Calculated properties

When a Si atom (bonded to 4 O at 1.57 to 1.77 Å; 2.8 Å from the defect's centre; 4.6 Å into the amorphous SiO2 from the interface) at an O vacancy (charge +2; 3.2 Å into the amorphous SiO2 from the interface) in a stack of all-amorphous SiO2-on-InGaZnO4 stack is calculated with HSE06 (remark: one small model of the interface; includes a wider rearrangement of the stack; atoms move off their sites), the ground-state IAO charge of Si is 1.84 e.
When a Si atom (bonded to 4 O at 1.59 to 1.68 Å; 2.5 Å from the defect's centre; 3.0 Å into the amorphous SiO2 from the interface at the C face (000-1) of 4H-SiC) at an O vacancy (charge +2; 5.4 Å into the amorphous SiO2 from the interface at the C face (000-1) of 4H-SiC) in a stack of nitrogen-containing SiO2 on the ±(0001) surfaces of 4H-SiC is calculated with HSE06 (remark: one small model of the interface; not converged with the cell's size), the ground-state IAO charge of Si is 1.81 e.
We ran HSE06 on a Si atom (bonded to 4 Si at 2.33 to 2.37 Å; 3.3 Å from the defect's centre; 7.0 Å into the Si from the interface) at interstitial H (charge +1; 9.0 Å into the Si from the interface) in a stack of SiO2 layer on the (111) surface of silicon (remark: one small model of the interface) and found that its ground-state IAO charge of Si is -0.01 e.
We ran HSE06 on HSE06+D3(BJ) geometries on a Si atom (bonded to 3 O at 1.61 to 1.66 Å and 1 Si at 2.35 Å; 1.3 Å from the defect's centre; 2.0 Å into the amorphous SiO2 from the interface) at an O vacancy (charge 0; 1.8 Å into the amorphous SiO2 from the interface) in a stack of single-layer MoS2 with an amorphous SiO2 overlayer (remark: one small model of the interface) and found that its ground-state IAO charge of Si is 1.38 e.
When a Si atom (bonded to 1 H at 1.42 Å and 3 N at 1.76 to 1.79 Å; 2.7 Å from the defect's centre; 2.2 Å into the amorphous Si3N4 from the interface at the metal face (0001) of Al0.25Ga0.75N) at interstitial H (charge -1; 0.9 Å into the amorphous Si3N4 from the interface at the metal face (0001) of Al0.25Ga0.75N) in a stack of Si3N4/Al0.25Ga0.75N stack with interfaces on the polar Al0.25Ga0.75N faces is calculated with HSE06 (remark: one small model of the interface; a bond of the stack has broken), the ground-state IAO charge of Si is 1.21 e.
We ran HSE06 on a Si atom (bonded to 1 H at 1.47 Å, 2 O at 1.65 to 1.67 Å and 1 N at 1.78 Å; bonded to the added H; 2.5 Å into the amorphous Si4O5N2 from the interface) at an O vacancy with added H (charge -1; 2.1 Å into the amorphous Si4O5N2 from the interface) in a stack of Si4O5N2 layer on the (001) surface of silicon (remark: one small model of the interface) and found that its ground-state IAO charge of Si is 1.47 e.
We ran HSE06 on a Si atom (bonded to 3 Si at 2.35 to 2.41 Å; 0.0 Å from the defect's centre; 0.9 Å into the Si0.75Ge0.25 from the interface) at a Si dangling bond (backed by three Si) (charge 0; spin moment 1 μB; 0.8 Å into the Si0.75Ge0.25 from the interface) in a stack of SiO2/strained-Si0.75Ge0.25(001) (in-plane lattice constant of Si) (remark: one small model of the interface; the alloy is an ordered stand-in) and found that its ground-state IAO charge of Si is -0.02 e.